DFT results

| compound | symmetry | system | method | remark | result |
|---|---|---|---|---|---|
| InGaZnO4 | P2/m | vacancy of O, Ga and Zn ordered in rows, charge +2, on the O site with 1 Ga at 1.94 Å and 3 In at 2.21 to 2.23 Å | DFT-r2SCAN | such values missed their lab check | initial-state O 1s binding-energy shift from the perfect crystal (one atom 2.3 Å from the defect's centre) 0.80 eV; initial-state O 1s binding-energy shift from the perfect crystal (mean over 2 atoms 2.7 Å from the defect's centre, the 3rd highest in value of 3 sorts there) 0.76 eV; initial-state O 1s binding-energy shift from the perfect crystal (one atom 2.7 Å from the defect's centre, the 2nd highest in value of 3 sorts there) 0.94 eV; initial-state O 1s binding-energy shift from the perfect crystal (one atom 2.7 Å from the defect's centre, the highest in value of 3 sorts there) 1.00 eV; initial-state O 1s binding-energy shift from the perfect crystal (one atom 2.9 Å from the defect's centre) 0.89 eV; initial-state O 1s binding-energy shift from the perfect crystal (mean over 2 atoms 3.3 Å from the defect's centre, the lower in value of 2 sorts there) 0.56 eV |
| ruthenium (Ru) | #194 | step running along [1-210] that results from misorientation towards (10-10) on the (10-11) surface, unreconstructed, terrace ending in a close pair of planes, one layer high, from the vicinal (40-43) surface with terraces 18.2 Å wide, second lowest-energy edge termination in PBEsol, whose least coordinated atom is Ru with 6 neighbours | LDA on rescaled PBEsol geometries | the same calculation in r2SCAN+rVV10 missed its lab check; depends on the convention for the terraces' area, here their perpendicular projection | step formation energy per period 855 meV; step formation energy per length 319.5 meV/Å |
| bare Cu(111) | - | tetrakis(dimethylamido)hafnium adsorbed on a full inhibitor layer of methanesulfonic acid (bound by MeSO3H → CH3SO3* + ½ H2; 5.4 per nm²), less one molecule per cell,, 1.48 nm² cell | transition-state theory on optB88-vdW//r2SCAN+rVV10 | not checked against measurements; the inhibitors move aside, over an unknown barrier; the reference layer relaxed to a lower form; with estimated vibrations | Arrhenius activation energy of molecular desorption (250 °C) 1.45 eV; log10 of the rate constant of molecular desorption in s⁻¹ (150 °C) 5.0; log10 of the rate constant of molecular desorption in s⁻¹ (250 °C) 8.3; log10 of the rate constant of molecular desorption in s⁻¹ (350 °C) 10.5 |
| Nb segregated at the Σ5 (310)[001] symmetric tilt grain boundary in bcc Mo | - | substituting on the most compressed Mo site, one solute atom per 0.78 nm² | DFT-r2SCAN | this method missed its lab check | segregation energy from a substitutional site in bulk Mo (negative if bound) 0.05 eV |
| silicon (Si) | - | platinum at a substitutional site (Pt_Si) | DFT-HSE06 | not converged with the cell's size; unreliable, as a larger cell changes the relaxation energy greatly | mean phonon energy (electron capture at charge +1) 35 meV |
| wurtzite ZnO | P63mc | Ag on Zn's site, net spin 2 μB at charge +1 and 1 μB at charge 0 | DD-r2SCAN | such values missed their lab check | vertical emission energy if radiative (electron capture at charge +1) 2.05 eV; vertical photoionization energy (electron release from charge 0) 3.25 eV; vertical emission energy if radiative (hole capture at charge 0) 0.10 eV; vertical photoionization energy (hole release from charge +1) 1.30 eV |
| process MgH(g) + e⁻ → Mg(g) + H⁺(g) + 2e⁻ | - | - | ωB97M-V//ωB97X-D3(BJ) | not checked against measurements | thermochemical threshold energy at 0 K 14.61 eV |
| amorphous Al2O3 with 7.2 OH per nm² | - | reaction Mo(cht)(CO)3 → Mo(cht)(CO)2* + CO (Mo(cht)(CO)3 = tricarbonyl(cycloheptatriene)molybdenum) at a full inhibitor layer of ethanol (bound by EtOH + OH* → C2H5O* + H2O; 5.4 per nm²), 1.11 nm² cell, gas at 10 Pa | transition-state theory on optB88-vdW//r2SCAN+rVV10 | not checked against measurements; from a constrained structure, not a true saddle; one patch of a glass that a learned potential made; the final products' energy is unknown; the slab has a lower form; with estimated vibrations | log10 of the net rate per site in s⁻¹, ignoring competing reactions (150 °C) -57.3; log10 of the net rate per site in s⁻¹, ignoring competing reactions (250 °C) -46.8; log10 of the net rate per site in s⁻¹, ignoring competing reactions (350 °C) -39.6 |